Calculated properties

When Ru diffusion by exchange with a vacancy in metallic silver (Fm-3m) (substituting for Ag, as a complex with a vacant Ag site) is calculated with r²SCAN, the Bader charge on Ru at the saddle point is 0.14 e, the Ru magnetic moment at the saddle point is 2.05 Bohr magnetons, the saddle-point relaxation volume is -4.6 Å3 and the nearest ruthenium-silver distance at the transition state is 2.68 Å.